Calculated properties

We ran DFT (r2SCAN) on tetragonal RbMg4Sb3 (P4/mmm) and found that its energy of formation is -0.62 eV per atom.
When rhombohedral AuRhO2 (R-3m) is calculated with SevenNet-l3i5 (machine-learned potential), the bulk modulus is 163 GPa.